Calculated properties

We ran WC on the (10-10) surface plane of ZrHf2C3 [P-3m1] (thickness t = 11.4 Å) and found that its workfunction is 3.53 eV.

When a 2D slab of WSSe [Cm] (layer count 2) is calculated with optB86b-vdW (remark: doubtful), the ionization energy is 5.42 eV.

We ran PBE on the (11-20) surface plane of Bi2ZrCa [R-3m] (thickness t = 8.6 Å) and found that its average nearest-neighbor distance ⟨d_NN⟩ is 2.986 Å, its film thickness t from the outermost nuclear positions is 7.103 Å and its shortest interatomic distance is 2.871 Å.

When the (111) surface of Mg3Sc [Pm-3m] (5.2 Å film) is calculated with revPBE, the electronic DOS in a window of about ±0.2 eV centered on the Fermi energy is 1.312 states/eV per atom.

When the (110) surface of YScN2 [P4/mmm] (4.7 Å film) is calculated with HSE06, the computed band-gap energy is 1.41 eV.

We ran PBE on the (11-20) surface of AgCrS2 [R3m] (3.5 Å film) and found that its average nearest-neighbor distance ⟨d_NN⟩ is 2.325 Å, its film thickness t from the outermost nuclear positions is 2.157 Å and its shortest interatomic distance is 2.263 Å.

When C40 niobium disilicide is calculated with PBEsol, the lattice parameter a is 4.770 Å and the c-axis length is 6.567 Å. Experiment gives NbSi2 (P6222) a = 4.797 Å (hexagonal).

When the neutral point defect Se_{Te} in Cd3Mg3S3Te2Se [P31m] (36-atom supercell) is calculated with PBE, the mean outward displacement of first-shell atoms from the defect site is -0.149 Å and the largest displacement of a host atom is 0.154 Å.

When the (11-20) surface of CuPt-ordered In2PAs [R3m] (10.6 Å film) is calculated with PBE+D4, the electron affinity (EA) is 4.07 eV.

We ran PBE on the point defect Ga_{Ge} in TiMg2GeO6 [R3] (sublattice concentration 1/4) and found that its net μ_spin per cell is 1 μB and its max. atomic spin moment m_s is 0.098 μB.

We ran PBE+D3(BJ) on a 2D slab of TiZnO2Cl2 [Pmm2] (layer count 3) (remark: doubtful) and found that its electron affinity (EA) is 5.28 eV.

When AlGa2YN4 [Pm] is calculated with PBEsol, the volumetric mass density is 5.129 g/cc, the average nearest-neighbor distance ⟨d_NN⟩ is 1.946 Å, the lattice parameter a is 5.745 Å, the lattice parameter b is 3.291 Å, the c-axis length is 10.66 Å and the β (conventional cell) is 90.62 degrees.

When a 2D slab of Ge6TeS5 is calculated with PW91, the E_mix (reference: GeTe and GeS sheets of the same type) is 14.62 meV per atom.

We ran r²SCAN+D3(BJ) on the (001) surface of BaSeS3 [P21/m] (13.6 Å film) and found that its computed smallest valence-to-conduction band gap at the same k-point is 1.379 eV.

We ran PBEsol on NiPtCo [P3m1] and found that its ΔE_f is 0.01 eV atom⁻¹.

We ran PBEsol on a neutral Zn-on-Mg antisite (site 2 of 2) in Mg3Zn2O5 [I4/mmm] (50-atom cell, from the pure elements) and found that its defect formation energy is 2.76 eV.

We ran PBE+D4 on the (110) surface plane of zinc-blende cadmium selenide (thickness t = 8.7 Å) and found that its computed band-gap energy is 1.41 eV. Experimentally, bulk CdSe (sphalerite, F-43m) has a band gap of 1.7 eV (300 K, direct).

When the (100) surface plane of MoWNb [Fmm2] (thickness t = 6.4 Å) is calculated with LDA, the electronic DOS in a window of about ±0.2 eV centered on the Fermi energy is 1.421 states/eV per atom.

We ran PBEsol on Sc2GeHfO7 [Cm] and found that its computed smallest valence-to-conduction band gap at the same k-point is 4.604 eV.

We ran PBE+D3(BJ) on the neutral point defect V_{Zr} in ZrCl3 (zirconium trichloride) [P63/mcm] (24-atom supercell, Zr-rich conditions) and found that its defect formation energy is 1.08 eV.

We ran PBEsol on the (11-20) surface plane of Zn2CdSSe2 [P3m1] (thickness t = 10.1 Å) and found that its electron affinity (EA) is 4.09 eV.

We ran r²SCAN+rVV10 on a sheet of 2H-MoTe2 [P63/mmc] (2 layers) and found that its ionization energy is 5.05 eV. Experiment gives MoTe2 (P63/mmc) an ionisation energy of 4.9 eV ((0001) face, photoemission).

We ran PET-MAD-S 1.6+D3(BJ) (machine-learned potential) on ordered ZnS0.5Se0.25Te0.25 [Cm] and found that its ΔE_f is -0.85 eV atom⁻¹.

We ran PBE on the (001) surface plane of NbTa2Ge6 [C222] (thickness t = 6.8 Å) and found that its electronic DOS in a window of about ±0.2 eV centered on the Fermi energy is 0.948 states/eV per atom.